Simulation summary

formula & space group & system & functional & remark & ²⁹Si isotropic hyperfine coupling constant [MHz] & anisotropic HF interaction constant b for ²⁹Si (defined by A∥ = a + 2b) [MHz] \\
\hline
4H-silicon carbide & - & Mg-P pair (Mg_Si–P_C), 4H polytype, charge +2, spin 3/2, on the quasi-cubic site of C and the quasi-cubic site of Si, about C3v symmetry, nucleus: Si with 4 C at 1.85 to 1.88 Å, 1.85 Å from the atom with the most spin, mean of 6 alike & DD-PBE0 on HSE06 geometries & the isotropic part lacks core polarization & 9.26 & -0.22 \\
beta-silicon nitride & P6_3/m & Al-B pair (Al_Si–B_Si), charge -1, spin 1/2, about Cs symmetry, nucleus: Si with 4 N at 1.73 to 1.74 Å, 3.39 Å from the atom with the most spin, mean of 2 alike & DD-PBE0 on HSE06 geometries & the isotropic part lacks core polarization & 2.70 & -0.49 \\
α-quartz SiO2 & P3221 & B on Si's site next to Hf on Si's site, charge 0, spin 1/2, about C1 symmetry, nucleus: Si with 4 O at 1.60 to 1.62 Å, 3.35 Å from the atom with the most spin & HSE06 & the isotropic part lacks core polarization & 0.59 & -0.31 \\
silicon-I & - & N-S pair (N_Si–S_Si), charge 0, spin 1/2, about C3v symmetry, nucleus: Si with 4 Si at 2.36 to 2.37 Å, 5.92 Å from the atom with the most spin, mean of 6 alike & r2SCAN on HSE06 geometries & the cell is far too small for this state; sensitive to the k-mesh; the isotropic part lacks core polarization & -15.1 & -0.46 \\
disilicon dinitride oxide & Cmc2_1 & Sc substitutional on Si, charge +1, spin 1, about C1 symmetry, nucleus: Si with 1 O at 1.61 Å and 3 N at 1.71 to 1.75 Å, 1.75 Å from the atom with the most spin & r2SCAN on HSE06 geometries & the isotropic part lacks core polarization & 14.3 & -0.22 \\
β-Ga2O3 & C2/m & Be on Ga's site next to Si on Ga's site, charge +1, spin 1/2, on the Ga site with 4 O at a mean 1.84 Å and the Ga site with 4 O at a mean 1.84 Å, about Cs symmetry, nucleus: Si with 4 O at 1.64 to 1.65 Å, part of the defect, 3.22 Å from the atom with the most spin & HSE06 & the isotropic part lacks core polarization & 0.78 & -0.48 \\
HfSiO4 & I41/amd & Si on Hf's site next to Si on Hf's site, charge -1, spin 1/2, about C1 symmetry, nucleus: Si with 4 O at 1.67 to 2.07 Å, part of the defect and with the most spin & DD-PBE0 on HSE06 geometries & this charge is never the stable one; the isotropic part lacks core polarization & -1653 & -56.7 \\
wurtzite aluminum nitride & P6_3mc & Sc-Si pair (Sc_Al–Si_Al), charge 0, spin 1/2, about C1 symmetry, nucleus: Si with 4 N at 1.71 to 1.79 Å, part of the defect, 3.18 Å from the atom with the most spin & r2SCAN on HSE06 geometries & the isotropic part lacks core polarization & -37.7 & -1.81 \\